Q: What does r2SCAN+U give for FeGeVO5 (C2/c, no. 15)?
A: The shear modulus is 58 GPa and the Young's modulus is 155 GPa.

Q: What does r2SCAN+rVV10 give for TlSe-type thallium indium ditelluride?
A: The shear modulus is 16 GPa and the Young's modulus is 40 GPa.

Task: estimate the r2SCAN+U result for MnZrO3 (R-3, no. 148).
Answer: shear modulus 56 GPa and Young's modulus 150 GPa

Task: estimate the r2SCAN+rVV10 result for NiCuCd2Zn2 (C2/m, no. 12).
Answer: shear modulus 50 GPa and Young's modulus 132 GPa

Q: What does r²SCAN give for Mn2Ti7Nb2N9 (I4/mmm, no. 139)?
A: The shear modulus is 162 GPa and the Young's modulus is 400 GPa.

Task: estimate the r²SCAN result for Sc4TiMn2Ni (R-3m, no. 166).
Answer: shear modulus 40 GPa and Young's modulus 102 GPa

Task: estimate the r²SCAN result for Ti12MnAl3 (P-6m2, no. 187).
Answer: shear modulus 59 GPa and Young's modulus 151 GPa

Q: What does r2SCAN+U give for CuNi2O4 (C2/c, no. 15)?
A: The shear modulus is 68 GPa and the Young's modulus is 177 GPa.

Task: estimate the r2SCAN+U+rVV10 result for Na2VI4 (I4_1/amd, no. 141).
Answer: shear modulus 11 GPa and Young's modulus 27 GPa

Task: estimate the PBEsol result for TiMnRuAl (F-43m, no. 216).
Answer: shear modulus 86 GPa and Young's modulus 226 GPa

Q: What does r²SCAN give for GaPO4 (P-43m)?
A: The shear modulus is 70 GPa and the Young's modulus is 192 GPa.

Q: What does r²SCAN give for Cr3S4 (Cmcm, no. 63)?
A: The shear modulus is 44 GPa and the Young's modulus is 114 GPa.